Simulation summary

PBE predicts that a (001) slab of cobalt (Co) in Fm-3m (d_slab = 8.8 Å) has a net magnetization of 1.72 μB per atom.

r2SCAN+D3(BJ)-ATM gives FeSi-type ruthenium monosilicide an average volume per atom of 12.9 A^3/atom.

PBEsol predicts that a neutral Y vacancy in YNi2Si2 in I4/mmm (25-atom cell, from the pure elements) has a formation energy E_f of 5.07 eV.

rSCAN predicts that indium incorporated on the aluminum sublattice in cadmium thioaluminate (CdAl2S4) in I41/amd (1 out of 8) (remark: doubtful: it includes the strain energy of another functional's geometry) has a substitution energy E_sub of 1.37 eV.

vdW-DF-C09 predicts that a sheet of HfSTe in P3m1 (2 ML) has a density of states within about 0.2 eV of the Fermi energy of 0.216 states/eV per atom.

PBE gives the (010) surface of In4Sn in C2/m (5.3 Å film) an E_vac − E_F of 3.98 eV.

r2SCAN gives antimony incorporated on the tellurium sublattice (site 4 of 5) in ordered W0.5Mo0.5Te1.25S0.25Se0.5 in Cm (1 out of 10) (remark: doubtful: the moment doesn't fit the electron count, so bands are partly filled on this k-mesh) a calculated largest spacing between adjacent energy levels near the Fermi level of 0.542 eV and a calculated electronic gap between occupied and empty levels of 0.000 eV.

rigid-ion Morse (force field) gives Ca3CoO6Ti in R-3c a C44 of 54.61 GPa, a highest zone-center phonon frequency of the computed cell of 796.4 cm⁻¹, a ν (Hill average) of 0.286, a longitudinal sound speed in the polycrystalline material of 6.867 km s⁻¹, a polycrystalline shear wave velocity of 3.759 km s⁻¹ and a Debye temperature from elastic constants of 542.1 K.